Simulation summary

| compound | space group | case | functional | remark | result |
|---|---|---|---|---|---|
| magnesium cobalt germanide MgCoGe | P4/nmm | (100) surface, 5.8 Å film | r2SCAN+rVV10 | - | DOS within ~0.2 eV of EF 0.815 states/eV per atom |
| titanium(IV) telluride (TiTe2) | P63mc | isolated sheet, 1 layer | LDA (VWN) | - | DOS within ~0.2 eV of EF 0.502 states/eV per atom |
| iridium monosilicide (IrSi) | P21/c | (010) surface, 6.8 Å film | PBEsol | - | DOS within ~0.2 eV of EF 0.358 states/eV per atom |
| titanium monoaluminide (TiAl) | R-3m | (10-11) surface, 10.0 Å film | r2SCAN+D3(BJ)-ATM | - | DOS within ~0.2 eV of EF 0.881 states/eV per atom |
| Ag4Cu | Pmmm | - | PBEsol | - | DOS within ~0.2 eV of EF 0.252 states/eV per atom |
| intermetallic Mg4Rh2Ag3 | P-3m1 | (10-10) surface, 7.7 Å film | LDA | - | DOS within ~0.2 eV of EF 0.434 states/eV per atom |
| yttrium molybdenum antimonide Y6MoSb2 | P-62m | (10-10) surface, 21.0 Å film | BEEF-vdW | - | DOS within ~0.2 eV of EF 0.824 states/eV per atom |
| intermetallic VPd | - | (001)-oriented film, about 12 Å thick, with Ag for the outermost Pd | HSE03 | doubtful | DOS within ~0.2 eV of EF 0.639 states/eV per atom |
| intermetallic Sc4Pd5Ag | P4/mmm | (110) surface, 9.3 Å film | MS0 | doubtful | DOS within ~0.2 eV of EF 0.481 states/eV per atom |
| intermetallic MgNb2Rh3 | P4/mmm | (110) surface, 6.2 Å film | r2SCAN | - | DOS within ~0.2 eV of EF 0.826 states/eV per atom |
| intermetallic SrMg2PtGa | - | (100)-oriented film, about 9 Å thick, with In for the outermost Ga | PBEsol | - | DOS within ~0.2 eV of EF 0.570 states/eV per atom |
| intermetallic NiFe | I41/amd | (110) surface, 9.9 Å film | HSE12s | - | DOS within ~0.2 eV of EF 0.238 states/eV per atom; spin polarisation near the Fermi level 5.32 %; largest on-site spin moment 3.453 Bohr magnetons |
| platinum aluminum silicide PtAl4Si | R-3m | (10-10) surface, 6.1 Å film | HSE06 | - | DOS within ~0.2 eV of EF 0.297 states/eV per atom |
| lanthanum silver tin germanide LaAg2SnGe | I4mm | - | OFR2 | - | DOS within ~0.2 eV of EF 0.252 states/eV per atom |
| V2Ru | P-3m1 | (10-10) surface, 10.9 Å film | PBEsol | - | DOS within ~0.2 eV of EF 0.940 states/eV per atom |
| samarium copper antimonide SmCuSb2 | P4/nmm | - | PBEsol | - | DOS within ~0.2 eV of EF 2.402 states/eV per atom; spin polarisation near the Fermi level 86.51 %; largest on-site spin moment 5.363 Bohr magnetons |